Simulation summary

Task: estimate the r2SCAN+rVV10 result for the (100) surface of Ti2IrSi2 (P4/mbm) (12.2 Å film) (remark: doubtful: it includes the strain energy of another functional's geometry).
Answer: surface energy per unit area 2.54 J/m2